Calculated properties

Compound	Space group	System	Functional	Result
TaV2 Laves phase	Fd-3m	-	LDA	density of states within about 0.4 eV of the Fermi level 1.214 states/eV per atom
Mn6O	P-31m	-	r2SCAN	density of states within about 0.4 eV of the Fermi level 1.049 states/eV per atom
Pd3Cu2Sb	Cmmm	-	PBEsol	density of states within about 0.4 eV of the Fermi level 0.367 states/eV per atom; shear modulus (Hill average) 53.62 GPa; Young's modulus (Hill average) 145.4 GPa; highest zone-centre vibration of the computed cell 203.0 cm⁻¹; Poisson's ratio (Hill average) 0.356; longitudinal speed of sound in a polycrystal 4.709 km/s
VCuIn	P4/nmm	-	PBEsol	density of states within about 0.4 eV of the Fermi level 0.568 states/eV per atom
FeNi4	I4/m	-	BLYP	density of states within about 0.4 eV of the Fermi level 1.107 states/eV per atom; spin polarisation near the Fermi level -60.81 %; largest spin moment on one atom 2.648 μB
Co4Ag	R-3m	-	PBEsol	density of states within about 0.4 eV of the Fermi level 0.970 states/eV per atom; spin polarisation near the Fermi level -65.84 %; largest spin moment on one atom 1.728 μB
La2Co2NiPt	Pmma	(1,1) superlattice	PBEsol	density of states within about 0.4 eV of the Fermi level 0.862 states/eV per atom; spin polarisation near the Fermi level -18.04 %; largest spin moment on one atom 0.618 μB
ordered Mo0.5W0.5Al5	P321	(2,2) superlattice	PBEsol	density of states within about 0.4 eV of the Fermi level 0.191 states/eV per atom; shear modulus (Hill average) 102.4 GPa; Young's modulus (Hill average) 243.4 GPa; Poisson's ratio (Hill average) 0.189; longitudinal speed of sound in a polycrystal 7.288 km/s; transverse speed of sound in a polycrystal 4.515 km/s